[r2SCAN+rVV10] trigonal CsRbTl2Te2 (space group P-3m1): zz component of the Cs electric-field-gradient tensor in its principal axis system = 6.72 ×10²¹ V/m², asymmetry parameter of the electric field gradient at Cs = 0.00, modulus of the cesium nuclear quadrupole coupling e²Qq/h = 0.558 MHz, highest NQR transition frequency for Cs = 0.120 MHz, zz component of the Rb electric-field-gradient tensor in its principal axis system = 4.53 ×10²¹ V/m², asymmetry parameter of the electric field gradient at Rb = 0.00
[r2SCAN+rVV10] tetragonal CsCdIn2Cl5 (space group I4/mcm): zz component of the In electric-field-gradient tensor in its principal axis system = -2.84 ×10²¹ V/m², asymmetry parameter of the electric field gradient at In = 0.86, modulus of the indium nuclear quadrupole coupling e²Qq/h = 53.0 MHz, highest NQR transition frequency for In = 8.28 MHz
[r2SCAN+rVV10] triclinic C21H16ClNO (space group P-1): zz component of the O electric-field-gradient tensor in its principal axis system = -15.6 ×10²¹ V/m², asymmetry parameter of the electric field gradient at O = 0.14, modulus of the oxygen nuclear quadrupole coupling e²Qq/h = 9.66 MHz, highest NQR transition frequency for O = 2.89 MHz, zz component of the N electric-field-gradient tensor in its principal axis system = -6.69 ×10²¹ V/m², asymmetry parameter of the electric field gradient at N = 0.57
[r2SCAN] tetragonal CrRu4Al3 (space group I4/mmm): zz component of the Cr electric-field-gradient tensor in its principal axis system = 0.33 ×10²¹ V/m², asymmetry parameter of the electric field gradient at Cr = 0.00, modulus of the chromium nuclear quadrupole coupling e²Qq/h = 1.21 MHz, highest NQR transition frequency for Cr = 0.607 MHz, zz component of the Ru electric-field-gradient tensor in its principal axis system = 3.06 ×10²¹ V/m², asymmetry parameter of the electric field gradient at Ru = 0.41
[r2SCAN] monoclinic NiAsF (space group P21): zz component of the Ni electric-field-gradient tensor in its principal axis system = 3.84 ×10²¹ V/m², asymmetry parameter of the electric field gradient at Ni = 0.85, modulus of the nickel nuclear quadrupole coupling e²Qq/h = 15.1 MHz, highest NQR transition frequency for Ni = 8.39 MHz, zz component of the As electric-field-gradient tensor in its principal axis system = -18.3 ×10²¹ V/m², asymmetry parameter of the electric field gradient at As = 0.94
[r2SCAN+U] AgZnCo2F8 (space group Cmmm): zz component of the Ag electric-field-gradient tensor in its principal axis system = 22.4 ×10²¹ V/m², asymmetry parameter of the electric field gradient at Ag = 0.24, zz component of the Zn electric-field-gradient tensor in its principal axis system = -0.71 ×10²¹ V/m², asymmetry parameter of the electric field gradient at Zn = 0.65, modulus of the zinc nuclear quadrupole coupling e²Qq/h = 2.09 MHz, highest NQR transition frequency for Zn = 0.585 MHz
[r2SCAN+rVV10] monoclinic Sr6PN2Cl3 (space group C2/m): zz component of the P electric-field-gradient tensor in its principal axis system = 1.65 ×10²¹ V/m², asymmetry parameter of the electric field gradient at P = 0.00, zz component of the N electric-field-gradient tensor in its principal axis system = 1.16 ×10²¹ V/m², asymmetry parameter of the electric field gradient at N = 0.01, modulus of the nitrogen nuclear quadrupole coupling e²Qq/h = 0.574 MHz, highest NQR transition frequency for N = 0.431 MHz
[r2SCAN] monoclinic Cs2KNa2ReO6 (space group C2/m): zz component of the Re electric-field-gradient tensor in its principal axis system = 3.96 ×10²¹ V/m², asymmetry parameter of the electric field gradient at Re = 0.54, modulus of the rhenium nuclear quadrupole coupling e²Qq/h = 186 MHz, highest NQR transition frequency for Re = 53.1 MHz
[r2SCAN] orthorhombic Ti3Cu2Zn3 (space group Immm): zz component of the Cu electric-field-gradient tensor in its principal axis system = 0.75 ×10²¹ V/m², asymmetry parameter of the electric field gradient at Cu = 0.65, modulus of the copper nuclear quadrupole coupling e²Qq/h = 3.97 MHz, highest NQR transition frequency for Cu = 2.12 MHz
[r2SCAN] TaNi6Cu (space group P-6m2): zz component of the Ta electric-field-gradient tensor in its principal axis system = -2.92 ×10²¹ V/m², asymmetry parameter of the electric field gradient at Ta = 0.00, modulus of the tantalum nuclear quadrupole coupling e²Qq/h = 224 MHz, highest NQR transition frequency for Ta = 48.0 MHz, zz component of the Cu electric-field-gradient tensor in its principal axis system = 1.14 ×10²¹ V/m², asymmetry parameter of the electric field gradient at Cu = 0.00
[r2SCAN+rVV10] monoclinic CsTlNpSe3 (space group P21/m): zz component of the Cs electric-field-gradient tensor in its principal axis system = -12.0 ×10²¹ V/m², asymmetry parameter of the electric field gradient at Cs = 0.02, modulus of the cesium nuclear quadrupole coupling e²Qq/h = 0.994 MHz, highest NQR transition frequency for Cs = 0.213 MHz, zz component of the Tl electric-field-gradient tensor in its principal axis system = -7.86 ×10²¹ V/m², asymmetry parameter of the electric field gradient at Tl = 0.24
[r2SCAN] monoclinic VCuZn3 (space group C2/m): zz component of the V electric-field-gradient tensor in its principal axis system = 3.83 ×10²¹ V/m², asymmetry parameter of the electric field gradient at V = 0.27, modulus of the vanadium nuclear quadrupole coupling e²Qq/h = 4.81 MHz, highest NQR transition frequency for V = 1.02 MHz, zz component of the Cu electric-field-gradient tensor in its principal axis system = -1.04 ×10²¹ V/m², asymmetry parameter of the electric field gradient at Cu = 0.66
[r2SCAN+rVV10] tetragonal Ba2Hg (space group I4/mmm): zz component of the Ba electric-field-gradient tensor in its principal axis system = 0.78 ×10²¹ V/m², asymmetry parameter of the electric field gradient at Ba = 0.00, modulus of the barium nuclear quadrupole coupling e²Qq/h = 4.45 MHz, highest NQR transition frequency for Ba = 2.22 MHz
[r2SCAN] orthorhombic SrAg5Se4 (space group Immm): zz component of the Sr electric-field-gradient tensor in its principal axis system = 0.51 ×10²¹ V/m², asymmetry parameter of the electric field gradient at Sr = 0.22, modulus of the strontium nuclear quadrupole coupling e²Qq/h = 3.74 MHz, highest NQR transition frequency for Sr = 0.620 MHz
[r2SCAN] cubic Au7As (space group Fm-3m): zz component of the As electric-field-gradient tensor in its principal axis system = 0.00 ×10²¹ V/m²
[r2SCAN] monoclinic AgZnGa4 (space group P2/c): zz component of the Ag electric-field-gradient tensor in its principal axis system = 2.12 ×10²¹ V/m², asymmetry parameter of the electric field gradient at Ag = 0.03, zz component of the Zn electric-field-gradient tensor in its principal axis system = -2.54 ×10²¹ V/m², asymmetry parameter of the electric field gradient at Zn = 0.36, modulus of the zinc nuclear quadrupole coupling e²Qq/h = 7.48 MHz, highest NQR transition frequency for Zn = 2.19 MHz
[r2SCAN+U] orthorhombic Ra2Ce2O5 (space group Pbam): zz component of the Ra electric-field-gradient tensor in its principal axis system = 25.1 ×10²¹ V/m², asymmetry parameter of the electric field gradient at Ra = 0.32
[r2SCAN] Y2ScGa6 (space group P6/mmm): zz component of the Y electric-field-gradient tensor in its principal axis system = 0.98 ×10²¹ V/m², asymmetry parameter of the electric field gradient at Y = 0.00, zz component of the Sc electric-field-gradient tensor in its principal axis system = 0.58 ×10²¹ V/m², asymmetry parameter of the electric field gradient at Sc = 0.00, modulus of the scandium nuclear quadrupole coupling e²Qq/h = 3.06 MHz, highest NQR transition frequency for Sc = 0.656 MHz
[r2SCAN] monoclinic YMg11Zn (space group C2/m): zz component of the Y electric-field-gradient tensor in its principal axis system = 1.70 ×10²¹ V/m², asymmetry parameter of the electric field gradient at Y = 0.74, zz component of the Zn electric-field-gradient tensor in its principal axis system = -1.57 ×10²¹ V/m², asymmetry parameter of the electric field gradient at Zn = 0.41, modulus of the zinc nuclear quadrupole coupling e²Qq/h = 4.62 MHz, highest NQR transition frequency for Zn = 1.34 MHz
[r2SCAN] tetragonal ZrTiIr2 (space group P4/mmm): zz component of the Zr electric-field-gradient tensor in its principal axis system = -6.14 ×10²¹ V/m², asymmetry parameter of the electric field gradient at Zr = 0.00, modulus of the zirconium nuclear quadrupole coupling e²Qq/h = 26.1 MHz, highest NQR transition frequency for Zr = 7.84 MHz, zz component of the Ti electric-field-gradient tensor in its principal axis system = 0.97 ×10²¹ V/m², asymmetry parameter of the electric field gradient at Ti = 0.00
[r2SCAN] tetragonal LaMg2Ag4 (space group I4/mmm): zz component of the La electric-field-gradient tensor in its principal axis system = -1.74 ×10²¹ V/m², asymmetry parameter of the electric field gradient at La = 0.00, modulus of the lanthanum nuclear quadrupole coupling e²Qq/h = 8.66 MHz, highest NQR transition frequency for La = 1.86 MHz, zz component of the Mg electric-field-gradient tensor in its principal axis system = 0.10 ×10²¹ V/m², asymmetry parameter of the electric field gradient at Mg = 0.00
[r2SCAN] tetragonal CaNi4Ga4 (space group P42/nmc): zz component of the Ca electric-field-gradient tensor in its principal axis system = 2.03 ×10²¹ V/m², asymmetry parameter of the electric field gradient at Ca = 0.00, modulus of the calcium nuclear quadrupole coupling e²Qq/h = 2.01 MHz, highest NQR transition frequency for Ca = 0.430 MHz, zz component of the Ni electric-field-gradient tensor in its principal axis system = -1.17 ×10²¹ V/m², asymmetry parameter of the electric field gradient at Ni = 0.04
[r2SCAN] Ti4CoNi (space group P4/mmm): zz component of the Co electric-field-gradient tensor in its principal axis system = -1.30 ×10²¹ V/m², asymmetry parameter of the electric field gradient at Co = 0.00, modulus of the cobalt nuclear quadrupole coupling e²Qq/h = 13.2 MHz, highest NQR transition frequency for Co = 2.84 MHz, zz component of the Ni electric-field-gradient tensor in its principal axis system = -1.28 ×10²¹ V/m², asymmetry parameter of the electric field gradient at Ni = 0.00
[r2SCAN] Sr2ZnInO5 (space group Cmc21): zz component of the Zn electric-field-gradient tensor in its principal axis system = 7.05 ×10²¹ V/m², asymmetry parameter of the electric field gradient at Zn = 0.93, modulus of the zinc nuclear quadrupole coupling e²Qq/h = 20.8 MHz, highest NQR transition frequency for Zn = 5.57 MHz, zz component of the In electric-field-gradient tensor in its principal axis system = 6.96 ×10²¹ V/m², asymmetry parameter of the electric field gradient at In = 0.44